{"compound": "NaAg₂YCl₆", "space_group": "R3", "method": "DD-PBE0", "calculated smallest direct gap [eV]": 5.236}
{"compound": "Ca₂MnSbO₆", "space_group": "C2/m", "system": "+3.6% shear strain between [001] and [010]", "method": "HSE06", "remark": "not the ground state", "calculated energy band gap [eV]": 2.54}
{"compound": "ScCu₅", "space_group": "F-43m", "method": "PBEsol", "N(E) within ~0.2 eV of EF [states/eV per atom]": 0.600, "arithmetic mean of the Voigt and Reuss shear moduli [GPa]": 48.20, "Young's modulus (Voigt–Reuss–Hill average) [GPa]": 129.7, "elastic stiffness constant C11 [GPa]": 197.9, "elastic stiffness constant C12 [GPa]": 110.5, "elastic stiffness constant C44 [GPa]": 51.43}
{"compound": "LaSeCl", "space_group": "Pmmn", "system": "on the lattice of YSeCl", "method": "vdW-DF-C09", "remark": "doubtful", "electron effective mass m* [m₀]": 0.68}